Simulation summary

PBE+D3(BJ) run on ReMoS2Se2 (space group Cm, monoclinic), ultrathin sheet, 2-layer slab finished: ⟨dNN⟩ = 2.427 Å, thickness t measured between outermost atomic centres = 9.643 Å, mean spacing of neighbouring layers = 6.214 Å
PBEsol run on GaAl4As5 (space group Imm2), (100) surface, 8.0 Å film finished: ⟨dNN⟩ = 2.441 Å, film thickness measured between the outermost atomic centers = 6.550 Å, shortest interatomic distance = 2.429 Å
PBE run on VN (space group P63/mmc), (11-20) surface, 6.9 Å film finished: ⟨dNN⟩ = 1.959 Å, film thickness measured between the outermost atomic centers = 5.409 Å, shortest interatomic distance = 1.891 Å
PBE+D3(BJ) run on WMoSe4 (space group Cc), sheet, 1 layer finished: ⟨dNN⟩ = 2.534 Å, thickness t measured between outermost atomic centres = 3.364 Å, length of lattice vector a = 5.691 Å, b lattice parameter = 6.572 Å
PBE+D3(BJ) run on massicot (PbO), ultrathin sheet, 2-layer slab finished: ⟨dNN⟩ = 2.253 Å, thickness t measured between outermost atomic centres = 8.642 Å, mean spacing of neighbouring layers = 5.916 Å
PBEsol run on MnVP2 (space group Pmn21), (100) surface, 9.2 Å film (remark: doubtful) finished: ⟨dNN⟩ = 2.257 Å, film thickness measured between the outermost atomic centers = 7.829 Å, shortest interatomic distance = 2.137 Å
PBEsol run on HfNF (space group F-43m), (110) surface, 12.7 Å film finished: ⟨dNN⟩ = 2.152 Å, film thickness measured between the outermost atomic centers = 11.71 Å, shortest interatomic distance = 2.031 Å
PBEsol run on MoHfSi(0 1 0) slab (space group Pnma, orthorhombic), slab thickness = 3.5 Å finished: ⟨dNN⟩ = 2.464 Å, film thickness measured between the outermost atomic centers = 2.079 Å, shortest interatomic distance = 2.253 Å